First-principles data

tetragonal Al3P2As (space group I-4m2, #119) | MACE-MPA-0 (machine-learned potential) | formation enthalpy -0.58 eV/atom